* MoS₂ monolayer, one impact of a neutral 25 eV He atom, incident at 90° to the surface plane, undeflected path 1.44 Å from one S and 1.89 Å from a second, both in the topmost layer, target temperature 0 K, depth increasing inward from the highest host atom: r2SCAN molecular dynamics (remark: one trajectory, not a mean) kinetic energy of the projectile (at 10.3 fs) 18.28 eV, kinetic energy of the projectile (at 12.5 fs) 17.85 eV, kinetic energy of the projectile (at 17 fs) 17.96 eV, kinetic energy of the projectile (at 21.3 fs) 21.56 eV, kinetic energy of the projectile (at 23.2 fs) 23.25 eV, kinetic energy of the projectile (at 27.1 fs) 24.09 eV
* monoclinic Ga1 In1 O4 Zn1 in P2/m, N at the O position adjacent to Li at the Zn position (N_O–Li_Zn), Ga and Zn ordered in rows, charge +1, spin 1/2, on the O site with 2 Ga and 2 Zn at a mean 2.03 Å, about C1 symmetry, nucleus: In with 6 O at 2.09 to 2.28 Å, 3.02 Å from the atom with the most spin: HSE06 (remark: this charge is never the stable one; the isotropic part lacks core polarization) isotropic ¹¹⁵In hyperfine coupling a -32.8 MHz, axial ¹¹⁵In hyperfine coupling b (A∥ = a + 2b) 0.83 MHz